Formula & System & Theory & Remark & Carbon-13 contact hyperfine coupling [MHz] & ¹³C anisotropic hyperfine parameter b (A∥ = a + 2b) [MHz] & Atomic spin population (Voronoi partitioning) [electrons] \\
\hline
4H-silicon carbide & (B_C + B_C) complex, 4H polytype, charge +1, spin 1/2, on the quasi-cubic site of C and the quasi-cubic site of C, about C1 symmetry, nucleus: C with 4 Si at 1.88 to 1.90 Å, 3.24 Å from the atom with the most spin & PBEsol on HSE06 geometries & probably depends on the cell's size & 1.98 & 3.61 & 0.032 \\